Simulation summary

Task: estimate the PBEsol+D3(BJ) result for a Ca atom occupying a Na lattice site in NaLi2LaBi2 (space group No. 12) (1 of 4 replaced).
Answer: calculated highest occupied to lowest unoccupied eigenvalue gap 0.000 eV

Task: estimate the HISS result for a Pb atom occupying an In lattice site in In2Ga4As3Sb3 (space group No. 157) (1 of 6 replaced).
Answer: calculated highest occupied to lowest unoccupied eigenvalue gap 0.000 eV

Q: What does WC give for Sn4Ge3Si5 (space group No. 6)?
A: The calculated highest occupied to lowest unoccupied eigenvalue gap is 0.000 eV.

Task: estimate the optB86b-vdW result for Si substituting for Sb (site 1 of 3) in In2Al2PSb3 (space group Pm) (1 in 12).
Answer: calculated highest occupied to lowest unoccupied eigenvalue gap 0.000 eV

Q: What does HSE06 give for Cd substituting for In (site 6 of 6) in ZnIn6GeN8 (space group Pm) (1 in 12) (remark: doubtful: the moment doesn't fit the electron count, so bands are partly filled on this k-mesh)?
A: The calculated highest occupied to lowest unoccupied eigenvalue gap is 0.000 eV, the total spin magnetic moment of the cell is 0.500 μ_B and the maximum local spin moment is 0.208 μ_B.

Task: estimate the optB88-vdW result for Sc substituting for W (site 3 of 3) in W3MoS2Te6 (space group Pmm2) (1 in 6).
Answer: calculated highest occupied to lowest unoccupied eigenvalue gap 0.000 eV

Q: What does HSE06 give for a Se atom occupying a P lattice site (site 3 of 3) in In7NP6 (space group No. 8) (1 of 12 replaced)?
A: The calculated highest occupied to lowest unoccupied eigenvalue gap is 0.000 eV.

Q: What does LDA give for a Sb atom occupying an As lattice site in Ga4N3As (space group No. 6) (1 of 4 replaced)?
A: The calculated highest occupied to lowest unoccupied eigenvalue gap is 0.000 eV.

Task: estimate the LDA result for a Ta atom occupying a Ru lattice site in RuSe2 (space group No. 12) (1 of 12 replaced).
Answer: calculated highest occupied to lowest unoccupied eigenvalue gap 0.000 eV

Q: What does r2SCAN give for As substituting for Se (next to 1 Hg and 3 Zn) in HgZn3Se2Te2 (space group R3m) (25% As)?
A: The calculated highest occupied to lowest unoccupied eigenvalue gap is 0.000 eV.

Q: What does LDA give for Sn3SeTe2 (space group No. 164)?
A: The calculated highest occupied to lowest unoccupied eigenvalue gap is 0.000 eV.

Task: estimate the HSE06 result for a Ga atom occupying a Tl lattice site in Cs2AgTlF6 (space group No. 225) (1 of 4 replaced).
Answer: calculated highest occupied to lowest unoccupied eigenvalue gap 2.306 eV

Task: estimate the LDA result for a Ga atom occupying a Hg lattice site in AgCuHgGeSe4 (space group No. 82) (1 of 4 replaced).
Answer: calculated highest occupied to lowest unoccupied eigenvalue gap 0.000 eV

Task: estimate the DD-RSH-CAM result for a neutral Mg interstitial in Mg3MoO6 (space group No. 148) (40-site supercell).
Answer: calculated highest occupied to lowest unoccupied eigenvalue gap 3.092 eV, total spin magnetic moment of the cell 2 μ_B and maximum local spin moment 0.852 μ_B

Q: What does GFN1-xTB (tight binding) give for N substituting for C (4-fold site) in SnSi7C2Ge6 (space group Cm) (1 in 6)?
A: The calculated highest occupied to lowest unoccupied eigenvalue gap is 0.000 eV.

Q: What does PBEsol give for an Al atom occupying a Si lattice site in TiPdSi (space group No. 62) (1 of 8 replaced)?
A: The calculated highest occupied to lowest unoccupied eigenvalue gap is 0.000 eV.

Task: estimate the r²SCANh result for a Rh atom occupying a Ru lattice site in 6H-perovskite Ba3LaRu2O9 (1 of 4 replaced).
Answer: calculated highest occupied to lowest unoccupied eigenvalue gap 0.348 eV, total spin magnetic moment of the cell 7 μ_B and maximum local spin moment 1.626 μ_B

Task: estimate the r2SCAN result for Ba2GaSnAs (space group No. 2).
Answer: calculated highest occupied to lowest unoccupied eigenvalue gap 0.072 eV

Q: What does PBEsol give for a neutral Hg-on-Cd antisite (next to 1 Se and 3 Te) in Cd2Hg2Se3Te (space group P3m1) (32-atom cell)?
A: The calculated highest occupied to lowest unoccupied eigenvalue gap is 0.000 eV.

Task: estimate the HSE06 result for an Al atom occupying a S lattice site in InS (space group No. 58) (1 of 16 replaced).
Answer: calculated highest occupied to lowest unoccupied eigenvalue gap 0.000 eV

Task: estimate the r2SCAN result for an As atom occupying a Sb lattice site (site 2 of 4) in ordered In0.6Al0.4P0.2Sb0.8 (space group No. 160) (1 of 16 replaced).
Answer: calculated highest occupied to lowest unoccupied eigenvalue gap 0.030 eV

Task: estimate the HSE06 result for a Sn atom occupying a P lattice site (site 5 of 6) in InGa4BP6 (space group No. 156) (1 of 24 replaced).
Answer: calculated highest occupied to lowest unoccupied eigenvalue gap 0.000 eV

Q: What does HSE06 give for a P atom occupying a vanadium lattice site (site 1 of 3) in Ba2V3O9 (space group No. 4) (1 of 6 replaced)?
A: The calculated highest occupied to lowest unoccupied eigenvalue gap is 2.883 eV, the total spin magnetic moment of the cell is 2 μ_B and the maximum local spin moment is 0.785 μ_B.

Task: estimate the DD-r²SCANH result for a Na atom occupying a Sn lattice site in rutile SnO2 (x_Na = 12.5%).
Answer: calculated highest occupied to lowest unoccupied eigenvalue gap 0.983 eV, total spin magnetic moment of the cell 3 μ_B and maximum local spin moment 0.520 μ_B